DFT results

* In-doped Zn2SnO4 (P4122) with 3.12% of the Zn sites substituted (7.7×10²⁰ cm⁻³), periodic array of neutral dopants, site beside 6 O, at the undoped r2SCAN lattice, site symmetry 2, no spin-orbit coupling: TASK on r2SCAN geometries (remark: not checked against measurements; another form is close in energy, and other methods may prefer it) EF − EC (undoped host with the same number of electrons in jellium) 0.893 eV
* α-Ga2O3:Hf (R-3c) with 1.56% of Ga replaced by Hf (6.5 × 10^20 cm^-3), periodic array of neutral dopants, at the undoped r2SCAN lattice, no spin-orbit coupling: LAK on r2SCAN geometries (remark: not checked against measurements) Fermi energy referenced to the CBM (RBA, dopant-free host, same electron density) 0.864 eV, D(EF) for rigid bands of the pure host at matched electron density 1.3e+21 per eV per cm³